- YPt2In (space group P2_1/m), (010)-oriented surface, 10.9 Å film: PBEsol work function 4.25 eV
- KRbU2O6 (space group Fm-3m): PBEsol lattice constant a 8.596 Å
- Sn3GeSe4 (space group Cmc2_1): r²SCAN+rVV10 density 5.851 g/cm³, mean distance to the nearest neighbour 2.655 Å, lattice constant a 8.122 Å, lattice constant b 9.060 Å, lattice constant c 11.49 Å, mean distance from Sn to its 3 nearest neighbours 2.774 Å
- CdZn2STe2 (space group P3m1): LDA hole mass (harmonic mean over directions) 0.157 m_e